DFT results

## amorphous InGaZnO4 (cooled at 270 K/ps), O atom (bonded to 2 In and 1 Ga; 3.69 Å from the defect) at interstitial H (charge -1; as a hydroxyl; nearest metals Zn at 2.4 Å, Ga at 2.4 Å, Ga at 2.8 Å, Ga at 3.4 Å and Ga at 3.6 Å)
r2SCAN meta-GGA results
remark: not checked against measurements; a learned potential made the glass; metals trap two of the electrons, and in HSE06 such forms are almost never as stable as charge +1; includes a lasting rearrangement of the glass; without the cell's charged background, about 0.2 eV higher per unit of positive charge; with the core hole its sign may differ
initial-state contribution to the O 1s binding energy shift from the average over O atoms in the defect-free film: -0.48 eV
defect-induced initial-state shift in the O 1s binding energy of the same atom: -0.07 eV